Simulation summary

A Sn atom (in C4H12N2Sn; bonded to 2 N, and to 2 Cl of the surface) of reacted Sn(NMe2)4 (split into C4H12Cl2N2Sn (with Cl2 from the slab, with no bond to the surface) and 2 × C2H6N (on Si)) on dimerized Si(100) (2×1) with a monolayer of Cl, one on each dimer atom (adsorbed at a surface density of 0.85 × 10¹⁴ per cm²) was studied in HSE06 ΔSCF on r2SCAN+rVV10 geometries (remark: its lab check passed, but had no case like this; its calibration, in a metal, may not carry over; other products may be lower; less sure, as electrons probably drifted into a level that the hole pulls down), where its Sn 3d5/2 BE (vs. E_vac of the adsorbate-free surface, one-point calibration to experiment) equals 492.36 eV. A Sn atom (bonded to 4 Mo of the surface) of reacted SnCl4 (split into Sn (on Mo) and 4 × Cl (on Mo)) on bare Mo(110) (coverage 0.89 per nm²) was studied in r2SCAN ΔSCF on r2SCAN+rVV10 geometries (remark: its lab check passed, but had no case like this; its calibration, in a metal, may not carry over; other products may be lower), where its Sn 3d5/2 core-level binding energy relative to EF (calibrated against one experimental peak) equals 484.10 eV. A Sn atom (in a molecule with no bond to the surface; bonded to 4 N) of intact adsorbed Sn(NMe2)4 on amorphous SiO2 bearing 4.1 silicon-bound CH3 groups per square nanometer (adsorbed at a surface density of 0.69 × 10¹⁴ per cm²) was studied in HSE06 ΔSCF on r2SCAN+rVV10 geometries (remark: its lab check passed, but had no case like this; one small patch, and a learned potential made the glass; its calibration, in a metal, may not carry over), where its Sn 3d5/2 BE (vs. E_vac of the adsorbate-free surface, one-point calibration to experiment) equals 490.99 eV. Within r2SCAN ΔSCF on r2SCAN+rVV10 geometries, a Sn atom (bonded to 2 O and 2 N) of gaseous bis(1-dimethylamino-2-methyl-2-propoxo)tin (Sn(dmamp)2) (isolated-molecule calculation) (remark: its calibration, in a metal, may not carry over) is found to have a Sn 3d5/2 binding energy (referenced to the vacuum level, calibrated to one measured line) of 490.70 eV. A Sn atom (in C6H20N3Sn, which has no bond to the surface; bonded to 3 N) of reacted Sn(NMe2)4 (split into C6H20N3Sn (with H2 from the slab, with no bond to the surface) and C2H7N (with H from the slab, with no bond to the surface)) on O/TiN(111) (1 ML in bulk-continuation N sites, 1/3 of the O present as OH) (adsorbed at a surface density of 1.08 × 10¹⁴ per cm²) was studied in r2SCAN ΔSCF on r2SCAN+rVV10 geometries (remark: its lab check passed, but had no case like this; an idealized termination; its calibration, in a metal, may not carry over; other products may be lower; the hole is probably overscreened in this small cell; a charge-transfer final state, so the main line may lie higher), where its Sn 3d5/2 core-level binding energy relative to EF (calibrated against one experimental peak) equals 486.60 eV. Within RPBE ΔSCF on r2SCAN+rVV10 geometries, a Sn atom (bonded to 3 N and C) of gaseous tris(dimethylamido)(isopropyl)tin (Sn(iPr)(NMe2)3) (isolated-molecule calculation) (remark: its calibration, in a metal, may not carry over) is found to have a Sn 3d5/2 binding energy (referenced to the vacuum level, calibrated to one measured line) of 491.11 eV. A Sn atom (bonded to 4 N) of gaseous tetrakis(dimethylamido)tin (Sn(NMe2)4) (isolated-molecule calculation) was studied in RPBE ΔSCF on r2SCAN+rVV10 geometries (remark: its calibration, in a metal, may not carry over), where its Sn 3d5/2 binding energy (referenced to the vacuum level, calibrated to one measured line) equals 491.32 eV.